Computed values

At the r2SCAN+rVV10 level, the band of the torsion of OH bonded to Hf (one mode per cell) at the reacting site before the step O-H* + O-Hf(OH)3* → (O)2Hf(OH)2* + H2O (earlier: HfCl4 binds at O-H and loses Cl as HCl, then H2O replaces the grafted group's Cl with OH, releasing HCl (three times)) on amorphous SiO2 with 4.1 OH per nm² (1.5 nm² cell) (remark: not checked against measurements; one small patch, and a learned potential made the glass; less sure, as it couples to atoms that were held) shows an infrared intensity (per cell, field normal to the surface) of 0.7 km/mol.
According to DFT-PBEsol, the band of the antisymmetric Si-C stretch of C bonded to four Si (mixed with the rock of SiH3 bonded to Si; rock of SiH2 bonded to C and Si; the lower in wavenumber of 2 such; one mode per cell) at the reacting site after the step Si2H6(g) → Si2H5* + H* (at the two atoms of one dimer (bare Si and bare C)) on adsorbate-free Si(001)-(2x1) (cell area 2.4 nm²) (remark: not checked against measurements; the product may have lower forms; less sure, as it couples to atoms that were held) has an infrared intensity (per cell, field normal to the surface) of 0.3 km/mol.
At the DFT-PBEsol level, the band of the bend of OH bonded to two Hf (the higher in wavenumber of 2 such; one mode per cell) at the reacting site before the step OH* + MeSO3H → O3SMe* + H2O on hydroxylated (-111) face of monoclinic-phase HfO2 with singly coordinated OH at 2.3 nm⁻² and bridging OH at 2.3 nm⁻² (cell area 1.3 nm²) (remark: not checked against measurements) shows an infrared intensity (per cell, field normal to the surface) of 0.0 km/mol.